atomic H adsorbed on the clean MgO(100) surface, coverage 0.71 per nm²
functional: ωB97M-V//r2SCAN+rVV10
remark: not checked against measurements
adsorption energy (negative if bound): -0.42 eV
adsorption energy (against half a free H2 molecule): 1.93 eV

amorphous indium gallium zinc oxide with an atomic ratio of In:Ga:Zn = 1:2:1, Ga atom (with a share of the trapped electrons; neighbours O at 1.83, 1.89 and 1.91 Å; nearest metal In at 2.92 Å; 1.68 Å from the defect) at an O vacancy (charge 0; the missing O was bonded to 1 In and 2 Ga; nearest metals In at 1.6 Å, Ga at 1.7 Å, Ga at 2.9 Å, In at 3.1 Å and Zn at 3.4 Å)
functional: HSE06 ΔSCF on r2SCAN geometries
remark: not checked against measurements; a learned potential made the glass; includes a lasting rearrangement of the glass
core-level Ga 2p binding-energy shift (relative to its element's mean in the defect-free film): -0.50 eV

pair of neutral P and Tc atoms in vacuum, lowest electronic state found
functional: scalar-relativistic r2SCAN
highest occupied orbital energy (0.5 Å apart): -4.15 eV
highest occupied orbital energy (0.6 Å apart): -4.28 eV
highest occupied orbital energy (0.7 Å apart): -4.55 eV
highest occupied orbital energy (0.8 Å apart): -4.34 eV
highest occupied orbital energy (0.9 Å apart): -4.03 eV
highest occupied orbital energy (1 Å apart): -3.88 eV

a-Si₃N₄ slab terminated by NH₂ (4.3 nm⁻²) and NH (4.3 nm⁻²), reaction C4H7O2* + H2 → nPrCOOH + H* at a full inhibitor layer of butanoic acid (bound by nPrCOOH + NH2* → C4H7O2* + NH3; 4.3 per nm²), 1.16 nm² cell
functional: rev-vdW-DF2//r2SCAN+rVV10
remark: r2SCAN+rVV10 missed its lab check on layers' densities and losses; its edge-sharing tetrahedra may be unusually reactive; one patch of a glass that a learned potential made; the slab has a lower form
activation barrier (from the adsorbed state): 1.83 eV
transition-state energy (relative to the separated reactants): 1.72 eV
reaction energy (from the separated reactants to the adsorbed products): 0.33 eV
reaction energy (from the separated reactants to the separated products): 1.07 eV
desorption energy of the gaseous product: 0.74 eV

a-Ga₂O₃, O atom (bonded to 3 Ga; 2.82 Å from the defect) (the higher in shift of 2 such) at an O vacancy (charge 0; the missing O was bonded to 3 Ga; nearest metals Ga at 1.4 Å, Ga at 1.6 Å, Ga at 2.1 Å, Ga at 3.0 Å and Ga at 3.4 Å)
functional: DFT-r2SCAN
remark: not checked against measurements; a learned potential made the glass; with the core hole its sign may differ
initial-state O 1s binding-energy shift (relative to its element's mean in the defect-free film): 0.28 eV
initial-state O 1s binding-energy shift (relative to the same atom without the defect): 0.42 eV

CH₃OH(ads) → CH₃(ads) + OH(ads) on Br-covered Mo(110), initial Br coverage 6.2 atoms nm⁻², 1.12 nm² cell
functional: harmonic transition-state theory on r2SCAN+rVV10//rev-vdW-DF2
remark: the same calculation in rev-vdW-DF2 missed its lab check on clean surfaces' barriers; a structure isn't fully relaxed
log10 of the forward rate constant in s⁻¹ (200 °C): 0.0
log10 of the forward rate constant in s⁻¹ (300 °C): 2.4
log10 of the forward rate constant in s⁻¹ (400 °C): 4.1
log10 of the backward rate constant in s⁻¹ (300 °C, per site at unit coverages): -11.4
log10 of the reaction probability per collision from the gas (300 °C, if the layer doesn't block it): -6.5

clean ruthenium (0001) surface, HfCl4 adsorbed on a full inhibitor layer of isopropanol (bound by iPrOH → C3H7O* + ½ H2; 3.8 per nm²), 1.57 nm² cell
functional: optB88-vdW//r2SCAN+rVV10
remark: not checked against measurements; it binds more strongly between the inhibitors
molecular adsorption energy (negative if bound): -0.52 eV

hydroxylated α-cristobalite SiO₂(101) with 4.9 single silanols per nm², reaction O-MoCl4* + H2S → O-MoCl3(SH)* + HCl (co-reactant's ligand exchange; following O-H* + MoCl5 → O-MoCl4* + HCl; the grafted Mo is bonded to one O of the surface), 1.63 nm² cell
functional: rev-vdW-DF2//r2SCAN+rVV10
remark: r2SCAN+rVV10 missed its lab check on barriers
activation barrier (from the adsorbed state): 0.70 eV
transition-state energy (relative to the separated reactants): 0.01 eV
reverse barrier (from the adsorbed products): 0.37 eV
overall barrier (largest rise from any state to a later one, desorption included): 0.80 eV